Calculated properties

We ran PBE+SOC on NiAs-type BaO (P6₃/mmc, #194) (biaxial ε∥ = +0.5%, (0001) plane) and found that its volume is 21.1 A^3/atom.